N on O's site near the interface of amorphous Al2O3 on amorphous InGa3Zn2O8 (1.8 Å into the amorphous Al2O3 from interface 1, at a site bonded to 2 Al + 1 Ga) was studied in r2SCAN (remark: one site in one model; a metastable level in HSE06; the glass itself may hold the carrier; includes a wider rearrangement of the stack; the same calculation in HSE06 missed its lab check), where its (+2/0) charge transition level above the a-InGa3Zn2O8 VBM equals 0.87 eV.